* tetragonal Ca2Pd5Cu2In in P4/mbm, #127, dilute Mn impurity: r2SCAN (remark: it replaces In) heat of solution at saturation 0.67 eV, change of volume -3.5 Å³ per solute atom, solute moment 4.4 μB
* monoclinic Sr4Cu2O7 in P2_1/c, #14, Y atom occupying a Sr lattice site, Wyckoff position 4e at (0.29, 0.22, 0.21), chemical potentials fixed by the host's decomposition products: r2SCAN with HSE06 band edges (remark: further charges may be stable) formation energy with Fermi level at valence band top (charge +1) -0.96 eV
* anatase TiO2, missing Ti atom: r2SCAN (remark: the host may rearrange around v_Ti(0)) transition level above valence band (0/-4) 1.07 eV
* triclinic Hf2ON2 in P1, #1, N interstitial: r2SCAN with HSE06 band edges (remark: further charges may be stable) zero phonon line (hole capture at charge -1) 1.61 eV, relaxation energy (hole capture at charge -1) 1.04 eV